Computed values

[DFT-LDA] In₃Ga₂Al₂Sb₇ (space group I4̄m2): atomic volume = 30.4 Å³/atom
[EAM (force field)] CoPdNi₄ (space group P2/m): atomic volume = 11.7 Å³/atom
[r2SCAN-L] SrYPtGa (space group Amm2): atomic volume = 26.0 Å³/atom
[PBEsol0] KO₃At (space group R3c): atomic volume = 16.2 Å³/atom